Simulation summary

With PBEsol on HSE06 geometries, we obtain for the Zn_Al-Hf_Al associate in 2H-AlN (charge +1, spin 1/2, about Cs symmetry, nucleus: Al with 4 N at 1.87 to 1.90 Å, 1.9 Å from the atom with the most spin) (remark: the isotropic part lacks core polarization) an a_iso(²⁷Al) of -15.9 MHz and a ²⁷Al anisotropic hyperfine constant b (A∥ = a + 2b) of 0.70 MHz.